At the PBEsol ΔSCF on r2SCAN+rVV10 geometries level, an N atom (in C12H31N4W; bonded to C and W; N-C 1.43 Å, N-W 1.76 Å) of reacted W(NtBu)2(NMe2)2 (turned into C12H31N4W (with H from the slab, on O)) on (0001) face of low quartz (α-SiO2), terminated by geminal silanols at 9.7 per nm² (θ = 0.70 nm⁻²) (remark: its lab check passed, but had no case like this; other products may be lower) shows an E_B(N 1s) (adsorbate-free surface E_vac = 0, calibrated to one experimental line) of 402.22 eV. According to HSE06 ΔSCF on r2SCAN+rVV10 geometries, a surface N atom (bonded to H and Si, and to Ge of the adsorbate; accepting an H bond from N; 0.1 Å below the adsorbate-free surface's top heavy atom) beside intact adsorbed GeCl4 on β-Si3N4 (0001) facet functionalized with NH2 at 6.0/nm² and NH at 6.0/nm² (θ = 0.67 nm⁻²) (remark: its lab check passed, but had no case like this; a bond of the surface opens) has an E_B(N 1s) (adsorbate-free surface E_vac = 0, calibrated to one experimental line) of 401.33 eV and a N 1s CLS relative to the substrate component of 0.90 eV.